Crystal  System  Theory  Remark  Energy relative to AbC AcA stacking [meV per unit cell]  Distance from the top atomic plane of the lower layer to the bottom atomic plane of the upper layer [Å]
antiparallel bilayer of H-WTe2 on ZrS2 in AbC BaB stacking  anion positions in capital letters, lowest plane first, strained to remove the lattice mismatch  rev-vdW-DF2  not checked against measurements; rough, as the gap is nearly or fully closed; sensitive to the choice of valence shells  35.78  3.282